Simulation summary

rock-salt SrO [Fm-3m], Bi substituting for Sr, 1 in 16 by DFT (r2SCAN) -> length of lattice vector a 5.155 Å, mean dopant-site bond length (CN = 6) 2.486 Å, per-atom volume change ΔV/V$_{0}$ -0.837 %
Ba$_{4}$SbBr$_{5}$ [#12] by DFT (r2SCAN) -> length of lattice vector a 19.72 Å, b-axis lattice constant 4.996 Å, c-axis lattice parameter 8.571 Å
Zn$_{2}$Sn$_{2}$As$_{3}$Sb [#1] by DFT (r2SCAN) -> length of lattice vector a 5.982 Å, b-axis lattice constant 5.985 Å, c-axis lattice parameter 7.324 Å, density 5.539 g/cm³, mean nearest-neighbor separation 2.529 Å, mean separation ⟨d⟩ between arsenic and its 4 closest neighbors 2.558 Å
montroydite (HgO) [#62], O-site S, 1 out of 16 by r2SCAN+D3(BJ) -> length of lattice vector a 6.688 Å, b-axis lattice constant 5.588 Å, c-axis lattice parameter 3.600 Å, mean dopant-site bond length (CN = 2) 2.308 Å, per-atom volume change ΔV/V$_{0}$ 3.501 %
NbRu5 [Cmmm] by DFT (r2SCAN) -> length of lattice vector a 3.833 Å, b-axis lattice constant 11.75 Å, c-axis lattice parameter 3.811 Å, density 11.57 g/cm³, mean nearest-neighbor separation 2.644 Å, minimum distance between any two atoms 2.613 Å
cubic Hf3N4 [I-43d], Li substituting for Hf, 1 in 12 by DFT (r2SCAN) -> length of lattice vector a 6.684 Å, mean dopant-site bond length (CN = 8) 2.384 Å, per-atom volume change ΔV/V$_{0}$ -1.022 %
Mg3FeAl9Si5 [P31m], As substituting for Si (site 2 of 2), 1 in 15 by DFT (r2SCAN) -> length of lattice vector a 6.590 Å, c-axis lattice parameter 7.857 Å, mean dopant-site bond length (CN = 9) 2.801 Å, per-atom volume change ΔV/V$_{0}$ 0.305 %
hexagonal β-CuCNS, N-site O, 1 out of 8 by DFT (r2SCAN) -> length of lattice vector a 3.777 Å, c-axis lattice parameter 10.94 Å, mean dopant–nearest-neighbour distance 1.211 Å, per-atom volume change ΔV/V$_{0}$ -0.251 %
CuInSn [#166] by DFT (r2SCAN) -> length of lattice vector a 4.493 Å, c-axis lattice parameter 22.00 Å
HfTi$_{3}$Al$_{2}$ [#164], Al-site Ga, 1 out of 12 by DFT (r2SCAN) -> length of lattice vector a 4.596 Å, c-axis lattice parameter 5.652 Å, mean dopant-site bond length (CN = 11) 2.871 Å, per-atom volume change ΔV/V$_{0}$ -0.145 %
CsCl-type RhIn, Rh-site Ni, x_Ni = 25% by DFT (r2SCAN) -> length of lattice vector a 3.189 Å, mean dopant-site bond length (CN = 8) 2.762 Å, per-atom volume change ΔV/V$_{0}$ -1.405 %
VAu$_{8}$ [#139] by DFT (r2SCAN) (remark: not the ground state) -> length of lattice vector a 8.832 Å, c-axis lattice parameter 4.002 Å, density 17.30 g/cm³, mean nearest-neighbor separation 2.859 Å, minimum distance between any two atoms 2.849 Å
SrScPt$_{2}$Ga$_{2}$ [#164] by DFT (r2SCAN) -> length of lattice vector a 4.394 Å, c-axis lattice parameter 7.413 Å, density 8.870 g/cm³, mean nearest-neighbor separation 2.741 Å, minimum distance between any two atoms 2.537 Å
MnFe$_{2}$Al [#225], Mn-site Ti, 1 out of 8 by DFT (r2SCAN) (remark: not the ground state; doubtful) -> length of lattice vector a 5.855 Å, mean dopant-site bond length (CN = 8) 2.541 Å, per-atom volume change ΔV/V$_{0}$ 0.710 %
CdZnO$_{2}$ [#65], Cd-site Al, 1 out of 8 by DFT (r2SCAN) -> length of lattice vector a 7.869 Å, b-axis lattice constant 8.501 Å, c-axis lattice parameter 3.383 Å, mean dopant-site bond length (CN = 4) 1.805 Å, per-atom volume change ΔV/V$_{0}$ -2.720 %
NbRu$_{2}$Al [#123] by DFT (r2SCAN) -> length of lattice vector a 3.101 Å, c-axis lattice parameter 6.070 Å, density 9.162 g/cm³, mean nearest-neighbor separation 2.658 Å, minimum distance between any two atoms 2.649 Å